Computed values

Task: estimate the DD-RSH-CAM with spin-orbit coupling result for BrCF₃ (P2₁/c).
Answer: calculated DD-RSH-CAM minimum direct gap minus fundamental gap 0.02 eV

Task: estimate the DD-RSH-CAM with spin-orbit coupling result for BaCa₂O₃ (P3̄m1).
Answer: calculated DD-RSH-CAM minimum direct gap minus fundamental gap 0.20 eV